PET-OMat-S (machine-learned potential) predicts that LaAgOS (space group P3m1) (+4.5% shear strain between [1-100] and [0001]) has an energy relative to the unstrained cell of 1.194 meV/atom and a shear stress of 0.391 GPa.
GFN1-xTB (tight binding) gives cubic InN (ε_biax = +1% in the (111) plane) an energy relative to the unstrained cell of 1.438 meV/atom and a mean in-plane stress, positive in tension of 1.295 GPa.
Stillinger-Weber (force field) gives a sheet of WMoS2Se2 (+0.75% biaxial strain in its plane) an energy relative to the unstrained cell of 1.484 meV/atom and a mean in-plane stress, positive in tension of 1.045 N/m.
PBEsol gives Na2Sr2CS (space group P-6) (uniaxial [0001] strain of +3%) an energy relative to the unstrained cell of 3.751 meV/atom and a uniaxial stress, positive in tension of 1.871 GPa.
PET-OMat-S (machine-learned potential) predicts that gamma′-Fe4C (ε_biax = +2% in the (001) plane) has an energy relative to the unstrained cell of 8.116 meV/atom and a mean in-plane stress, positive in tension of 5.926 GPa.
Tersoff (force field) predicts that Ge5Si9 (space group C2) (ε_biax = +1.6% in the (001) plane) has an energy relative to the unstrained cell of 5.595 meV/atom and a mean in-plane stress, positive in tension of 2.639 GPa.
MACE-MPA-0 (machine-learned potential) gives SnSi4C (space group Cm) (ε_biax = -0.75% in the (010) plane) an energy relative to the unstrained cell of 0.887 meV/atom and a mean in-plane stress, positive in tension of -0.985 GPa.
MACE-MPA-0 (machine-learned potential) predicts that Ba2IrO4 (space group I4/mmm) (+1.5% uniaxial strain along [100]) has an energy relative to the unstrained cell of 0.987 meV/atom and a uniaxial stress, positive in tension of 1.288 GPa.
optB88-vdW gives an ultrathin sheet of ordered Hf0.5Zr0.5SnSe4 (uniaxially strained by +2.4% along a shortest lattice vector, transverse dimensions unchanged) an energy relative to the unstrained cell of 4.619 meV/atom and a uniaxial stress, positive in tension of 1.324 N/m.
MACE-MPA-0 (machine-learned potential) predicts that ordered Mg0.5Zn0.5O (space group R-3m) (ε_biax = -3% in the (0001) plane) has an energy relative to the unstrained cell of 19.65 meV/atom and a mean in-plane stress, positive in tension of -10.94 GPa.
PET-MAD-S 1.6 (machine-learned potential) gives Ta4WTiC6 (space group C2/m) (ε_biax = +2.4% in the (100) plane) an energy relative to the unstrained cell of 15.55 meV/atom and a mean in-plane stress, positive in tension of 9.579 GPa.
PET-MAD-S 1.6 (machine-learned potential) gives wurtzite ZnS (ε_biax = -1% in the (0001) plane) an energy relative to the unstrained cell of 1.856 meV/atom and a mean in-plane stress, positive in tension of -1.537 GPa.